Computed values

When MgBiSbO6 (#102) is calculated with LDA (remark: doubtful: it includes the strain energy of another functional's geometry), the formation energy referenced to the P42/mnm phases of MgBi2O6 and MgSb2O6 is 2.944 meV per atom.